DFT results

Compound  Case  Functional  Remark  Result
a shorted capacitor of tetragonal (P4mm) BaTiO3 (001) between O-ended RuO2(110) electrodes  11 cation planes thick, ending in BaO, rutile RuO2 strained to fit the film, single domain  r2SCAN+rVV10  this method missed its lab check; an interface reacted; sensitive to spin; includes any change in the interface's bonding  switching-induced shift of the electron injection barrier (P away from minus toward the electrode) 0.04 eV; thick-film-scaled change in the interfacial barrier E$_C$ − E$_F$ on ferroelectric switching (P away from minus toward the electrode) 0.06 eV; λ$_{eff}$ 0.007 angstrom
polar Pca2_1 Hf$_{0.5}$Zr$_{0.5}$O$_2$(001) slab between the Ti faces of two TiN(111) electrodes shorted together  8 cation planes thick, ordered alloy, rock-salt TiN strained to fit the film, abrupt single-domain model, polarization counted from cubic fluorite, with Ti in place of all the outermost cations at its top interface, at the bottom electrode  LDA on r2SCAN+rVV10 geometries  the same calculation in r2SCAN+rVV10 missed its lab check; sensitive to spin; includes any change in the interface's bonding  switching-induced shift of the electron injection barrier (P away from minus toward the electrode) 0.36 eV
Al(111)/wz-Al$_{0.67}$Sc$_{0.33}$N(0001)/Al(111) heterostructure under short-circuit conditions  8 cation planes thick, ordered alloy with zigzag chains of the rarer cation, fcc Al strained to fit the film, abrupt single-domain model, with 1/3 N removed for each outermost cation at its top interface, at the top electrode  r2SCAN+rVV10  this method missed its lab check; an electrode reconstructed; includes any change in the interface's bonding  switching-induced shift of the electron injection barrier (P away from minus toward the electrode) 0.25 eV; thick-film-scaled change in the interfacial barrier E$_C$ − E$_F$ on ferroelectric switching (P away from minus toward the electrode) 0.25 eV; λ$_{eff}$ 0.010 angstrom
MFM capacitor at V = 0 (film: Pca21 Hf$_{0.5}$Zr$_{0.5}$O$_2$ (001), both electrodes: Mo (110))  8 cation planes thick, ordered alloy, bcc Mo strained to fit the film, abrupt single-domain model, polarization counted from cubic fluorite, with 1/2 O removed and 1/2 F added for each outermost cation at its top interface, at the bottom electrode  TASK on r2SCAN+rVV10 geometries  the same calculation in r2SCAN+rVV10 missed its lab check; includes any change in the interface's bonding  switching-induced shift of the electron injection barrier (P away from minus toward the electrode) 0.23 eV
zero-bias junction of w-AlN(0001) with Ni-terminated NiSi$_2$(001) on both sides  8 cation planes thick, fluorite-type NiSi2 strained to fit the film, abrupt single-domain model  PBEsol on r2SCAN+rVV10 geometries  the same calculation in r2SCAN+rVV10 missed its lab check; an electrode reconstructed; includes any change in the interface's bonding  switching-induced shift of the electron injection barrier (P away from minus toward the electrode) 0.68 eV
slab of Pca2_1 Hf$_{0.5}$Zr$_{0.5}$O$_2$(001) in contact on both sides with the Si face of short-circuited WSi$_2$(001) electrodes  8 cation planes thick, ordered alloy, tetragonal WSi2 strained to fit the film, abrupt single-domain model, polarization counted from cubic fluorite  PBEsol on r2SCAN+rVV10 geometries  the same calculation in r2SCAN+rVV10 missed its lab check; includes any change in the interface's bonding  switching-induced shift of the electron injection barrier (P away from minus toward the electrode) -0.55 eV
zero-bias junction of w-Al$_{0.67}$Sc$_{0.33}$N(0001) with Co-terminated CoAl(001) on both sides  8 cation planes thick, ordered alloy with zigzag chains of the rarer cation, CsCl-type CoAl strained to fit the film, abrupt single-domain model  RPBE on r2SCAN+rVV10 geometries  the same calculation in r2SCAN+rVV10 missed its lab check; sensitive to spin; includes any change in the interface's bonding  switching-induced shift of the electron injection barrier (P away from minus toward the electrode) 1.08 eV
a shorted capacitor of tetragonal (P4mm) KNbO3 (001) between Ir-ended IrAl(001) electrodes  17 cation planes thick, ending in KO, CsCl-type IrAl strained to fit the film, abrupt single-domain model  spin-polarized r2SCAN+rVV10 on geometries relaxed without spin  the same calculation in r2SCAN+rVV10 missed its lab check; the electrode is strained by up to 6.1%; sensitive to the k-mesh; carriers spilled into the film in r2SCAN+rVV10, so barriers and fields reflect a pinned band edge, not the interface; includes any change in the interface's bonding  switching-induced shift of the electron injection barrier (P away from minus toward the electrode) 0.80 eV
a shorted capacitor of polar (Pca21) ZrO2 (001) between Ni-ended NiSi2(001) electrodes  8 cation planes thick, fluorite-type NiSi2 strained to fit the film, abrupt single-domain model, polarization counted from cubic fluorite  PBEsol with a finer k-mesh on r2SCAN+rVV10 geometries  the same calculation in r2SCAN+rVV10 missed its lab check; the electrode is strained by up to 5.8%; includes any change in the interface's bonding  switching-induced shift of the electron injection barrier (P away from minus toward the electrode) -0.11 eV
wurtzite GaN(0001) sandwiched between short-circuited B-terminated TiB$_2$(0001) electrodes  8 cation planes thick, AlB2-type TiB2 strained to fit the film, abrupt single-domain model  LDA on r2SCAN+rVV10 geometries  the same calculation in r2SCAN+rVV10 missed its lab check; the electrode is strained by up to 5.2%; carriers spilled into the film in r2SCAN+rVV10, so barriers and fields reflect a pinned band edge, not the interface; includes any change in the interface's bonding  switching-induced shift of the electron injection barrier (P away from minus toward the electrode) -1.32 eV
a shorted capacitor of wurtzite AlN (0001) between N-ended TiN(111) electrodes  8 cation planes thick, rock-salt TiN strained to fit the film, abrupt single-domain model  r2SCAN+rVV10  this method missed its lab check; an electrode reconstructed; sensitive to the k-mesh; includes any change in the interface's bonding  switching-induced shift of the electron injection barrier (P away from minus toward the electrode) -0.40 eV; thick-film-scaled change in the interfacial barrier E$_C$ − E$_F$ on ferroelectric switching (P away from minus toward the electrode) -0.40 eV; λ$_{eff}$ -0.013 angstrom
Rh(110)/wz-AlN(0001)/Rh(110) heterostructure under short-circuit conditions  8 cation planes thick, fcc Rh strained to fit the film, abrupt single-domain model  RPBE on r2SCAN+rVV10 geometries  the same calculation in r2SCAN+rVV10 missed its lab check; includes any change in the interface's bonding  switching-induced shift of the electron injection barrier (P away from minus toward the electrode) 0.96 eV
MFM capacitor at V = 0 (film: Pca21 Hf$_{0.5}$Zr$_{0.5}$O$_2$ (001), both electrodes: W (110))  10 cation planes thick, ordered alloy, bcc W strained to fit the film, abrupt single-domain model, polarization counted from cubic fluorite  TASK on r2SCAN+rVV10 geometries  the same calculation in r2SCAN+rVV10 missed its lab check; includes any change in the interface's bonding  switching-induced shift of the electron injection barrier (P away from minus toward the electrode) -0.42 eV
a shorted capacitor of wurtzite Al0.75Sc0.25N (0001) between Ta-ended TaC(111) electrodes  8 cation planes thick, ordered alloy with zigzag chains of the rarer cation, rock-salt TaC strained to fit the film, abrupt single-domain model  TASK on r2SCAN+rVV10 geometries  the same calculation in r2SCAN+rVV10 missed its lab check; includes any change in the interface's bonding  switching-induced shift of the electron injection barrier (P away from minus toward the electrode) 1.00 eV
polar Pca2_1 Hf$_{0.5}$Zr$_{0.5}$O$_2$(001) slab between the O faces of two RuO$_2$(100) electrodes shorted together  8 cation planes thick, ordered alloy, rutile RuO2 strained to fit the film, abrupt single-domain model, polarization counted from cubic fluorite  PBEsol with a finer k-mesh on r2SCAN+rVV10 geometries  the same calculation in r2SCAN+rVV10 missed its lab check; sensitive to spin; includes any change in the interface's bonding  switching-induced shift of the electron injection barrier (P away from minus toward the electrode) 1.45 eV
a shorted capacitor of polar (Pca21) HfO2 (001) between IrAl(110) electrodes  8 cation planes thick, CsCl-type IrAl strained to fit the film, abrupt single-domain model, polarization counted from cubic fluorite  TASK on r2SCAN+rVV10 geometries  the same calculation in r2SCAN+rVV10 missed its lab check; sensitive to the k-mesh; includes any change in the interface's bonding  switching-induced shift of the electron injection barrier (P away from minus toward the electrode) 0.00 eV
tetragonal PbTiO$_3$(001) thin film (space group P4mm) with vanadium (001) top and bottom electrodes shorted together  17 cation planes thick, ending in PbO, bcc V strained to fit the film, abrupt single-domain model  LDA on r2SCAN+rVV10 geometries  the same calculation in r2SCAN+rVV10 missed its lab check; the electrode is strained by up to 7.9%; carriers spilled into the film in r2SCAN+rVV10, so barriers and fields reflect a pinned band edge, not the interface; includes any change in the interface's bonding  switching-induced shift of the electron injection barrier (P away from minus toward the electrode) -0.02 eV
zero-bias (short-circuit) wurtzite AlN(0001) capacitor with two SrO-terminated SrRuO$_3$(001) contacts  8 cation planes thick, cubic perovskite SrRuO3 strained to fit the film, abrupt single-domain model  TASK on r2SCAN+rVV10 geometries  the same calculation in r2SCAN+rVV10 missed its lab check; an electrode reconstructed; carriers spilled into the film in r2SCAN+rVV10, so barriers and fields reflect a pinned band edge, not the interface; includes any change in the interface's bonding  switching-induced shift of the electron injection barrier (P away from minus toward the electrode) 5.47 eV
MFM capacitor at V = 0 (film: Pca21 HfO$_2$ (001), both electrodes: Ir (111))  8 cation planes thick, fcc Ir strained to fit the film, abrupt single-domain model, polarization counted from cubic fluorite  LDA on r2SCAN+rVV10 geometries  the same calculation in r2SCAN+rVV10 missed its lab check; the electrode is strained by up to 6.4%; includes any change in the interface's bonding  switching-induced shift of the electron injection barrier (P away from minus toward the electrode) -0.04 eV
Cu(111)/wz-GaN(0001)/Cu(111) heterostructure under short-circuit conditions  8 cation planes thick, fcc Cu strained to fit the film, abrupt single-domain model  r2SCAN+rVV10  this method missed its lab check; includes any change in the interface's bonding  switching-induced shift of the electron injection barrier (P away from minus toward the electrode) -0.10 eV; thick-film-scaled change in the interfacial barrier E$_C$ − E$_F$ on ferroelectric switching (P away from minus toward the electrode) -0.10 eV; λ$_{eff}$ -0.003 angstrom
a shorted capacitor of tetragonal (P4mm) BaTiO3 (001) between RuO2-ended SrRuO3(001) electrodes  17 cation planes thick, ending in BaO, cubic perovskite SrRuO3 strained to fit the film, abrupt single-domain model, with Pb in place of all the outermost cations at its top interface, at the bottom electrode  r2SCAN+rVV10  this method missed its lab check; sensitive to spin; a band edge is near the Fermi level in r2SCAN+rVV10, so carriers may spill into the film; includes any change in the interface's bonding  switching-induced shift of the electron injection barrier (P away from minus toward the electrode) 0.84 eV; thick-film-scaled change in the interfacial barrier E$_C$ − E$_F$ on ferroelectric switching (P away from minus toward the electrode) 1.27 eV; λ$_{eff}$ 0.164 angstrom
short-circuited SrMoO$_3$/KNbO$_3$/SrMoO$_3$ (001) capacitor with a tetragonal P4mm film and SrO-terminated electrodes  17 cation planes thick, ending in NbO2, cubic perovskite SrMoO3 strained to fit the film, abrupt single-domain model  PBEsol with a finer k-mesh on r2SCAN+rVV10 geometries  the same calculation in r2SCAN+rVV10 missed its lab check; sensitive to the k-mesh; carriers spilled into the film in r2SCAN+rVV10, so barriers and fields reflect a pinned band edge, not the interface; rough, as the potential in the film isn't linear; includes any change in the interface's bonding  switching-induced shift of the electron injection barrier (P away from minus toward the electrode) 0.06 eV
MFM capacitor at V = 0 (film: Pca21 Hf$_{0.5}$Zr$_{0.5}$O$_2$ (111), both electrodes: Ru (0001))  6 cation planes thick, ordered alloy, hcp Ru strained to fit the film, abrupt single-domain model, polarization counted from cubic fluorite, with 1/2 O added and 1/2 H added for each outermost cation at its top interface, at the bottom electrode  RPBE on r2SCAN+rVV10 geometries  the same calculation in r2SCAN+rVV10 missed its lab check; includes any change in the interface's bonding  switching-induced shift of the electron injection barrier (P away from minus toward the electrode) -0.08 eV
Pt(111)/wz-Al$_{0.67}$Sc$_{0.33}$N(0001)/Pt(111) heterostructure under short-circuit conditions  8 cation planes thick, ordered alloy with zigzag chains of the rarer cation, fcc Pt strained to fit the film, abrupt single-domain model, with Al in place of all the outermost cations at its top interface, at the bottom electrode  LDA on r2SCAN+rVV10 geometries  the same calculation in r2SCAN+rVV10 missed its lab check; includes any change in the interface's bonding  switching-induced shift of the electron injection barrier (P away from minus toward the electrode) -0.40 eV